Computed values

| Crystal | System | Functional | Remark | Bader effective charge of the Ge being attacked [e] | net atomic charge of the leaving Ge from Bader analysis [e] | Bader effective charge of the N atom originating from the molecule [e] | Bader charge on the transferred H atom [e] |
|---|---|---|---|---|---|---|---|
| amorphous GeSe | reaction Ge-Ge + NH3 → Ge-NH2 + H-Ge of one molecule with one Ge-Ge bond, at one 2.6 Å bond picked as typical, with the attacked Ge bonded to 3 Se and 1 Ge, and the leaving Ge to 2 Se and 1 Ge at angles of 94° and 103° to the bond, in the product | r²SCAN+rVV10 | a learned potential made the glass; the attacked bond doesn't fully break | 1.10 | 0.78 | -1.36 | -0.30 |